First-principles data

monoclinic Li4Mn3V(PO4)4 [Pm] was studied in r2SCAN+U, where its magnetization M equals 0.1 Bohr magnetons per atom. CeNb6Cl18 [R-3] was studied in r2SCAN+U, where its V/N equals 27 Å³/atom.